PaYSe₄ in C2/m
functional: DFT-HSE06
calculated band gap Eg: 1.92 eV